DFT (r2SCAN) predicts that an O atom (neighbours Zn at 1.97 Å (which has 4 O), Zn at 1.98 Å (5 O), Zn at 1.98 Å (4 O), Zn at 2.02 Å (4 O); 3.22 Å from the defect) at an O vacancy holding one H (charge 0; as H on metal; the missing O was bonded to 2 Ga and 1 Zn; nearest metals Ga at 1.9 Å, Zn at 2.5 Å, Ga at 2.9 Å, Ga at 3.0 Å and In at 3.6 Å) in amorphous InGaZnO4 (remark: a learned potential made the glass; this form is never the stable one in HSE06) has a s contribution to the local spin moment in the PAW sphere of 0.006 electrons and a n_p↑ − n_p↓ within the atomic PAW sphere of 0.055 electrons.